According to HSE06 on r2SCAN geometries, an In atom (neighbours O at 2.04, 2.06, 2.13, 2.20 and 2.23 Å; nearest metal Ga at 2.86 Å; 3.81 Å from the defect) at an O vacancy (charge +1; the missing O was bonded to 2 In and 2 Ga; nearest metals Ga at 1.9 Å, In at 2.1 Å, Ga at 2.5 Å, In at 2.6 Å and Ga at 3.4 Å) in low-density a-InGaZnO$_4$ (ρ = 5.53 g/cm³) (remark: a learned potential made the glass; this form is never the stable one in HSE06) has a s-like net spin within the atom's PAW radius of 0.002 electrons, a p-projected spin density integrated over the atomic PAW sphere of 0.000 electrons and a d-orbital spin population in the atom's PAW sphere of 0.000 electrons.